Calculated properties

1. As vacancy with 2 added H near the interface of Al2O3 on Ga-terminated GaAs(001), 1.7 Å deep in GaAs, from interface 1 at its cation-terminated top (001) face bordering Al2O3: HISS (remark: one site in one model; a metastable level in HSE06; the passivant doesn't stay bonded at the defect; the defect moves or rebonds away from this site; includes a wider rearrangement of the stack; its depth differs with its charge; the same calculation in HSE06 missed its lab check) transition level above valence band of GaAs (+3/+2) 0.75 eV